Computed values

| Crystal | Symmetry | System | Functional | Remark | Result |
|---|---|---|---|---|---|
| Ga2ZnIr4Fe | P4/mmm, no. 123 | neutral zinc vacancy (V_Zn), 32-atom supercell | r2SCAN+rVV10 | - | DOS near E_F (about ±0.4 eV) 0.276 states/eV per atom; spin polarization near E_F 16.98 %; total magnetic moment per cell 16.93 μB; largest local magnetic moment (spin contribution) 3.411 μB |
| AlGa2N2As | Pm, no. 6 | neutral arsenic-on-gallium antisite defect (As_Ga) (site 1 of 4), 24-atom supercell | mTASK | - | DOS near E_F (about ±0.4 eV) 0.037 states/eV per atom |
| Ti2Al3Pt3 | Pmmn | - | BEEF-vdW | - | DOS near E_F (about ±0.4 eV) 0.698 states/eV per atom |
| ReW3Se7Te | Pm, no. 6 | phosphorus incorporated on the selenium sublattice (P_Se) (site 1 of 7), P doping level: 14.3% | r2SCAN+D3(BJ) | doubtful: the average over energy may be far from the value at the Fermi level itself, and can even change the other way | DOS near E_F (about ±0.4 eV) 0.072 states/eV per atom |
| Ni2SrSb2 | P4/nmm, no. 129 | neutral strontium vacancy (V_Sr), 30-atom supercell | DFT-r2SCAN | - | DOS near E_F (about ±0.4 eV) 0.593 states/eV per atom |
| YNi11Si | C2/m | neutral Si-on-Ni antisite (next to 12 Ni, 1 Si and 1 Y), 26-atom cell | DFT-PBEsol | - | DOS near E_F (about ±0.4 eV) 1.275 states/eV per atom; largest local magnetic moment (spin contribution) 0.000 μB |
| Yb2Pd2In | P4/mbm | Mg substituting for In, 1 in 6 | DFT-r2SCAN | doubtful: the average over energy may be far from the value at the Fermi level itself, and can even change the other way | DOS near E_F (about ±0.4 eV) 5.154 states/eV per atom |
| VTaMo2O10 | P4mm | - | r2SCAN+D3(BJ)-ATM | - | DOS near E_F (about ±0.4 eV) 0.261 states/eV per atom; spin polarization near E_F 3.74 %; largest local magnetic moment (spin contribution) 0.752 μB |
| Ti5Mg | P-6m2, no. 187 | - | vdW-DF3-opt2 | - | DOS near E_F (about ±0.4 eV) 1.248 states/eV per atom |
| VTi2Ge2 | P4/mbm, no. 127 | neutral germanium-on-vanadium antisite defect (Ge_V), 30-atom supercell | DFT-r2SCAN | - | DOS near E_F (about ±0.4 eV) 0.552 states/eV per atom |
| Cr2ZrBa3O9 | P-3m1, no. 164 | - | DFT-HSE06 | - | DOS near E_F (about ±0.4 eV) 0.013 states/eV per atom; largest local magnetic moment (spin contribution) 1.826 μB |
| ordered AgTe0.5S0.5 | Cmc21, no. 36 | neutral silver vacancy (V_Ag) (next to 3 Ag, 1 S and 2 Te), 32-atom supercell | DFT-PBEsol | - | DOS near E_F (about ±0.4 eV) 0.167 states/eV per atom |